Calculated properties

## Ag4In3SbSn2 (space group P3m1)
SevenNet-l3i5 (machine-learned potential) results
frequency of the lowest Γ-point optical mode (negative values denote imaginary frequencies): 28.20 1/cm

## HgZn5S5Se (space group P3m1)
DFT (LDA) results
computed E_g^dir: 0.930 eV